First-principles data

Formula, Symmetry, System, Method, Remark, Result, experimental value
Ru2GaAl, P4/mmm, -, PBEsol, -, average volume per atom 13.3 Å^3/atom, -
3R-MoS2, R3m, "sheet, 4 layers", LDA, doubtful, conduction band minimum below the vacuum level 4.31 eV, MoS2 (P63/mmc): electron affinity = 4 eV